Calculated properties

## dissociation of adsorbed SiI2N(C(CH3)(NCH(CH3)2))(CH(CH3)2) into adsorbed iPr-amd and adsorbed SiI2 on Co/Si-terminated CoSi2(110), iPr-amd: N,N'-diisopropylacetamidinate
r2SCAN+rVV10//rev-vdW-DF2 results
remark: the same calculation in rev-vdW-DF2 missed its lab check; further bonds break past the saddle
activation energy from the adsorbed reactant: 0.66 eV

## product complex of the gas-phase protolysis ReF6 + (CH3)2NNH2 → Re(CH3N(CH3)NH)F5 + HF, spin-1/2 state
ωB97X-D3(BJ) results
hydrogen–fluorine distance for the bond that the reaction forms: 0.95 Å
Mayer bond order of the H–F bond formed in the reaction: 0.89

## pristine NiAl(110), ordered monolayer of the phosphonic acid C18H39O3P (R-PO(OH)2 → RPO3* + H2, R = octadecyl), coverage 4.33 molecules nm⁻², 1 per surface cell
optB88-vdW on rev-vdW-DF2 geometries results
remark: not checked against measurements
reaction energy per molecule relative to the uncoated surface and gas-phase molecules (negative = favorable): -4.46 eV

## gaseous HfCp(OMe)3, name: (cyclopentadienyl)trimethoxohafnium
G0W0@ωB97X-D3(BJ)//ωB97X-D3(BJ) results
remark: not checked against measurements
electron binding energy of occupied level 1, numbered downward from the highest with degenerate levels taken together: 9.0 eV
electron binding energy of occupied level 2, numbered downward from the highest with degenerate levels taken together: 9.7 eV
electron binding energy of occupied level 3, numbered downward from the highest with degenerate levels taken together: 10.0 eV
electron binding energy of occupied level 4, numbered downward from the highest with degenerate levels taken together: 10.8 eV
electron binding energy of occupied level 5, numbered downward from the highest with degenerate levels taken together: 13.3 eV
electron binding energy of occupied level 6, numbered downward from the highest with degenerate levels taken together: 13.4 eV

## bare β-Si3N4 (0001) surface, reacted F2 (split into 2 × F (on Si)), at a coverage of 0.67/nm²
r2SCAN on r2SCAN+rVV10 geometries results
remark: the surface is metastable, as it has a lower form; other products may be lower
change in vacuum level on adsorption (after minus before): 0.39 eV

## K replacing Au at the Σ7 (321)[-111] symmetrical tilt grain boundary in face-centred cubic Au, 0 K tensile test normal to the GB at fixed cross section, one K solute per 0.32 nm² of GB, bicrystal model with 44 sites, 5.1 Å smallest width and 12 Å GB spacing, elongation relative to the clean bicrystal, tension positive
r2SCAN results
remark: not fully relaxed; a rearranged structure's, as it has already given way in part
σ_n at ε = 22.5%: 4.3 GPa
σ_n at ε = 24%: 4.7 GPa

## amorphous SiO2 slab bearing 4.1 OH per square nanometer of surface, gain peak (mostly the O-H stretch of weakly hydrogen-bonded OH bonded to Si) in the infrared difference spectrum (after less before, reacting groups only, field normal to the surface, 20 cm-1 line width) of the step O-H* + O-Ru(EtCp)* → (O)2Ru* + EtCpH (earlier: Ru(EtCp)(dmpd) binds at O-H and loses dmpd as Hdmpd; dmpd = 2,4-dimethylpentadienyl), in-plane cell area of 1.5 nm²
r2SCAN+rVV10 results
remark: not checked against measurements; one small patch, and a learned potential made the glass; the product may have lower forms
gain in integrated IR intensity per cell, taken as that of one line of matching height: 56 km/mol

## amorphous 1:1:2 indium-gallium-zinc oxide, O atom (bonded to 1 Ga and 3 Zn; 3.06 Å from the defect) (the lower in coupling of 2 such) at interstitial H (charge -1; as H on metal; nearest metals Zn at 1.6 Å, In at 1.9 Å, Ga at 2.5 Å, Ga at 3.0 Å and Ga at 3.4 Å)
LAK on r2SCAN geometries results
remark: such values missed their lab check; a learned potential made the glass; usually not the lowest form at this charge; includes a lasting rearrangement of the glass
electric quadrupole coupling constant C_Q of the O-17 nucleus: -2.11 MHz

## Zn2SnO4 (P4122) with 25% of the Sn sites occupied by Mo (3.1×10²¹ cm⁻³), periodic array of neutral dopants, at the undoped r2SCAN lattice, site symmetry 2
r2SCAN results
remark: not checked against measurements
average first-shell distance around molybdenum: 2.053 Å
shortest distance from Mo to an atom in its first coordination shell: 1.973 Å
maximum Mo–ligand bond length: 2.099 Å
off-centre displacement of molybdenum: 0.01 Å
net magnetisation per impurity atom: 2 μ_B
average bond length of the replaced host atom before doping: 2.076 Å

## isolated Al2O3(001) slab of 5 cation layers built from the θ phase (C2/m), indexed with a = 11.8 Å, b = 2.9 Å, c = 5.6 Å, no adsorbates
HSE06 on r2SCAN+rVV10 geometries results
remark: not checked against measurements
surface formation energy (mean of both faces): 1.76 J/m^2
E_rel (ref. bulk α corundum, R-3c): 420.1 meV per cation
abs. face-to-face vacuum-level offset: 1.81 eV

## diamond cubic silicon [Fd-3m, #227], gold-gallium pair (AuSi–GaSi), charge -1, spin 1/2, about Cs symmetry, nucleus: Si with 3 Si at 2.34 to 2.37 Å and 1 Ga at 2.39 Å, 4.49 Å from the atom with the most spin, mean of 2 alike
r2SCAN on HSE06 geometries results
remark: the isotropic part lacks core polarization
isotropic HFCC of ²⁹Si: -13.7 MHz
anisotropic part b of the silicon-29 hyperfine interaction (where A∥ = a + 2b): -2.96 MHz

## H2O(ads) on Ir(211) (1.6 CH3C5H4/nm² preadsorbed), in-plane cell area 1.82 nm²
rev-vdW-DF2 results
remark: this method missed its lab check on clean surfaces; the clean surface's cell may differ in width
ΔE_ads relative to the clean surface (positive = weaker adsorption): 0.08 eV

## monoclinic zirconia, titanium-oxygen pair (Ti_{Zr}–O_{i}), charge -1, spin 1/2, about C1 symmetry, nucleus: O with 3 Zr at 2.05 to 2.18 Å, 2.53 Å from the atom with the most spin
DD-PBE0 on HSE06 geometries results
remark: this charge is never the stable one; the sign means little, as η is near 1
C_Q(¹⁷O): -0.88 MHz

## pristine GaAs(110), etch step *AsH + HF(g) → F (on 1 Ga) + *AsH-H (HF splitting its H-F bond; once the site has reacted with 1 HF), simulation cell of 1.35 nm²
rev-vdW-DF2//r2SCAN+rVV10 results
remark: not checked against measurements
E_ads = E(surface + reactant) − E(surface) − E(reactant): -0.84 eV
reaction energy from separated reactants to product: -0.02 eV

## adsorbate-free Ru(0001), band of the up-and-down vibration of H bonded to three Ru (the higher in wavenumber of 2 such; 3 modes per cell) at the reacting site after the step SiH2* → SiH* + H* (earlier: SiH4 dissociates at its bond to H, then the fragment gives H to the face), in-plane cell area of 1.0 nm²
PBEsol results
remark: such values missed their lab check in r2SCAN+rVV10; one H had left the Si atom beforehand, which the equation doesn't show; the product may have lower forms
intensity-weighted centroid of the harmonic frequencies: 1215 cm-1

## m-hafnium oxide, rhodium in an interstitial position (Rh_{i}), charge +2, spin 1/2, about Ci symmetry, nucleus: O with 4 Hf at 2.18 to 2.28 Å, 2.61 Å from the atom with the most spin, mean of 2 alike
r2SCAN on HSE06 geometries results
remark: in a test radical the isotropic part was over 25% off the all-electron value
¹⁷O isotropic hyperfine coupling constant: -45.5 MHz
electron–nuclear dipolar coupling constant T for ¹⁷O (A∥ = A_iso + 2T): -13.0 MHz

## (0001)-oriented wurtzite Zn0.67Mg0.33O between short-circuited nickel-terminated NiAl(001) electrodes, t = 8 cation layers, ordered zigzag chains of minority cations, NiAl (CsCl type) strained to film, monodomain, abrupt interfaces
PBEsol on r2SCAN+rVV10 geometries results
remark: the same calculation in HSE06 missed its lab check; a band edge is near the Fermi level in r2SCAN+rVV10, so carriers may spill into the film
φ_Bn at the interface where P points from the electrode into the film: -0.22 eV
φ_Bn at the interface where P points from the film into the electrode: 0.18 eV
φ_Bp at the interface where P points from the electrode into the film: 1.84 eV
hole SBH at the interface on the head side of the polarization vector: 1.44 eV

## wurtzite GaN [P63mc], Mn on Ga's site, charge +1, spin 3/2, about Cs symmetry, nucleus: Ga with 4 N at 1.93 to 2.00 Å, 3.21 Å from the atom with the most spin, mean of 2 alike
HSE06 results
⁶⁹Ga quadrupole coupling constant: 16.1 MHz
η: 0.26
spin density integrated over the atom's Voronoi cell: 0.010 electrons
net s-electron spin within the atom's projector augmented-wave sphere: 0.004 electrons
p-orbital spin population in the atom's PAW sphere: 0.007 electrons

## O-site Cl dopant in a-In2O3, O site, first-shell In at 2.06, 2.13, 2.21 and 2.44 Å in the undefected cell
r2SCAN results
remark: a learned potential made the glass; not checked against measurements; one site in one model
Fermi level, counted upwards from the conduction band minimum, at which the ion takes two electrons and parts into a neutral O vacancy and a distant ion (charge +1): 0.86 eV

## gaseous Ge(OMe)4, name: tetramethoxygermane
G0W0@ωB97X-D3(BJ)//ωB97X-D3(BJ) results
remark: not checked against measurements
electron binding energy of occupied level 10, numbered downward from the highest with degenerate levels taken together: 22.3 eV
electron binding energy of occupied level 11, numbered downward from the highest with degenerate levels taken together: 22.8 eV
electron binding energy of occupied level 12, numbered downward from the highest with degenerate levels taken together: 30.7 eV
electron binding energy of occupied level 13, numbered downward from the highest with degenerate levels taken together: 31.6 eV

## monoclinic gallium oxide, sulfur-vacancy pair (SO–VGa), with the Ga site 4-coordinated by O (⟨d⟩ = 1.84 Å) and the O site 3-coordinated by Ga (⟨d⟩ = 1.87 Å), net spin moment 0 μ_B at q = +1, 1 μ_B at q = 0
DD-r2SCAN results
remark: one charge is never the lowest (negative U); the same atoms are lower as another defect; a lower electronic state was found; it has rearranged away from the named sites; such values missed their lab check
vertical optical ionization energy, electron to the conduction band, initial charge state 0: 4.05 eV

## tetragonal (P42/nmc) ZrO2 with Sn on 6.25% of the cation sites, clamped to the polar phase's (111) plane at 0% biaxial strain, in its own lowest orientation, one quasi-random Zr30Sn2O64 cell
HSE06 on r2SCAN+rVV10 geometries results
remark: not checked against measurements
E_HOMO − E_HOMO(polar Pca2_1 film), anion-aligned: -0.18 eV
conduction-band offset relative to the polar Pca21 film (anion-aligned): 0.24 eV

## N2H4/Rh(100)
r2SCAN+rVV10//rev-vdW-DF2 results
remark: the same calculation in rev-vdW-DF2 missed its lab check on binding energies
Gibbs free energy change on adsorption (harmonic) at 200 °C and 10 Pa: -0.60 eV
Gibbs free energy change on adsorption (harmonic) at 300 °C and 10 Pa: -0.34 eV
Gibbs free energy change on adsorption (harmonic) at 400 °C and 10 Pa: -0.09 eV

## a-GaZnO (Ga:Zn = 2:1), O atom (neighbours Ga at 1.84 Å (which has 5 O), Ga at 1.86 Å (4 O), Ga at 1.96 Å (3 O); 2.85 Å from the defect) at an O vacancy (charge 0; the missing O was bonded to 3 Ga; nearest metals Ga at 1.5 Å, Ga at 1.9 Å, Ga at 2.2 Å, Ga at 3.1 Å and Zn at 3.4 Å)
r2SCAN ΔSCF results
remark: not checked against measurements; a learned potential made the glass; includes a lasting rearrangement of the glass
ΔE_B(O 1s) with respect to the pristine-film O average: 0.06 eV

## hexagonal boron nitride, beryllium-silicon pair (BeB–SiB), experimental lattice constants, q = 0
r2SCAN results
net atomic charge from Bader analysis for one B atom 3.3 Å from the center of the defect: 2.22 e
average Bader charge of 4 B atoms 3.4 Å from the defect center: 2.22 e
average Bader charge of 2 B atoms 3.8 Å from the defect center: 2.21 e
net atomic charge from Bader analysis for one B atom 3.9 Å from the center of the defect: 2.22 e

## Ti(CH3)Cl3* → Ti(CH2)Cl3* + H* on the Si-terminated C54 TiSi2(111) surface with 17.6 H/nm² preadsorbed, in-plane cell area 1.36 nm²
RPBE//rev-vdW-DF2 results
remark: the surface itself rearranges; the layer rearranges into a higher form than its reference, and a lower one may exist; it may split as it lands; the layer has a lower arrangement that the search missed; the search may have missed a lower arrangement of the layer; may include a further rebuilding of the surface; the reactant is unbound in this method, so this means little
activation energy from the adsorbed reactant: 1.53 eV

## single adatom of Co on Al(111) with one quarter of its top-layer sites taken by Ge
transition-state theory on r2SCAN+rVV10 results
remark: not checked against measurements; the adatom is metastable, as it's lower once it enters or rearranges the surface; functionals disagree on its spin; the added element's arrangement is assumed
single-path hopping rate in the most favorable direction at 25 °C: 4.3e+08 s⁻¹
single-path hopping rate in the most favorable direction at 100 °C: 2.9e+09 s⁻¹
single-path hopping rate in the most favorable direction at 250 °C: 2.6e+10 s⁻¹
single-path hopping rate in the most favorable direction at 400 °C: 8.8e+10 s⁻¹

## niobium nitride [P-6m2, #187], vacancy-assisted zinc migration, on the N sublattice, in a pair with one N vacancy
optB86b-vdW on r2SCAN geometries results
remark: not checked against measurements; activation energies built on it missed their lab check
migration barrier within the (001) plane: 2.82 eV
upper bound on the 3D migration barrier: 5.23 eV
highest saddle-point energy for solute jumps, relative to the most stable solute–vacancy pair: 0.93 eV

## monoclinic Hf0.5Zr0.5O2 (P21/c) alloyed with Ba and Nb at 6.25% and 12.5% of the metal sites, respectively, 0 GPa, Hf13Zr13Nb4Ba2O64 quasirandom supercell, single configuration
HSE06 results
remark: not checked against measurements; the monoclinic phase is strongly distorted
average high-frequency dielectric constant ε_∞: 4.47

## adsorbate-free Pt(111), Cl atom (bonded to 3 Pt of the surface) of the adsorbed product of the step MoOCl4 → MoOCl3* + Cl*, at a coverage of 0.94/nm²
r2SCAN on r2SCAN+rVV10 geometries results
remark: the program warned about the relaxation's electronic state; the product may have lower forms
atoms-in-molecules (AIM) charge on Cl in the ground state: -0.29 e
net Bader charge of the core-ionized chlorine atom, core-hole charge included: 0.04 e
change in adsorbate Bader electron population from the ground state to the core-hole state (overestimates electron transfer): 0.70

## single oxygen vacancy near the interface between (100)-oriented orthorhombic HfO2 and the amorphous SiO2 beneath it, 1.9 Å into the amorphous SiO2 from interface 1, total charge 0, reaction: Si-Si + H2O → Si-OH + H-Si
r2SCAN+rVV10 results
remark: one path at one site in one model; the bonds that change differ from those named; not checked against measurements
IS energy referenced to the separated reactants, neutral site and gas-phase H2O: -1.05 eV
E_TS relative to neutral site + H2O(g): 1.16 eV
ΔE_FS vs. neutral site + H2O(g): -0.54 eV

## the reaction H2O* + O* → 2 OH* on Si-terminated HfSi(210) (axes b < c < a)
r2SCAN+rVV10//rev-vdW-DF2 results
remark: the same calculation in rev-vdW-DF2 missed its lab check
activation barrier from reactants adsorbed at infinite separation: 0.51 eV